1. MoN2Ti, (10-10) thin film, about 7 Å thick, with As for the outermost N: DFT-PBEsol average nearest-neighbor distance 2.169 Å, geometric thickness (center to center of the outermost atoms) 8.229 Å, substituent–host NN distance in the slab 2.634 Å
2. tetragonal As2CuNiSr(100) surface (space group No. 119), 8.3 Å film: DFT-PBE near-Fermi-level density of states (DOS, window half-width ≈ 0.2 eV) 0.446 states/eV per atom
3. As (space group Cmce): DFT (LDA) near-Fermi-level density of states (DOS, window half-width ≈ 0.2 eV) 0.090 states/eV per atom
4. cubic InLuNiZn(110) surface (space group No. 216), 6.9 Å film: DFT-PBEsol work function φ 3.97 eV